We ran ωB97M-V//r2SCAN+rVV10 on Hf(NEtMe)4 adsorbed on amorphous SiO2 with 4.1 OH per nm² (coverage 0.69 per nm², intact) (remark: the same calculation in r2SCAN+rVV10 missed its lab check; one small patch, and a learned potential made the glass; the surface is metastable, as it has a lower form; at best metastable, as a reacted form is lower in r2SCAN+rVV10) and found that its adsorption energy (negative if bound) is -1.72 eV.

We ran RPBE-D3//r2SCAN+rVV10 on BH$_3$ on mono-Cl-terminated Si(100)-(2×1), both dimer atoms carrying one Cl each (coverage 0.85 per nm², intact) (remark: not checked against measurements; counts from the monomer, though the vapour can be largely dimers; at best metastable, as a reacted form is lower in r2SCAN+rVV10) and found that its adsorption energy (negative if bound) is -0.15 eV.

We ran ωB97M-V//r2SCAN+rVV10 on TaCl$_5$ adsorbed on OH-terminated amorphous Al$_2$O$_3$ (7.2 OH nm⁻²) (coverage 0.90 per nm², intact) (remark: not checked against measurements; one small patch, and a learned potential made the glass; the surface is metastable, as it has a lower form; a bond of the surface opens) and found that its adsorption energy (negative if bound) is -2.34 eV.

We ran HSE06-D3//r2SCAN+rVV10 on MeOH adsorbed on a free monolayer of MoS2 (coverage 0.72 per nm², intact) (remark: not checked against measurements) and found that its adsorption energy (negative if bound) is -0.27 eV.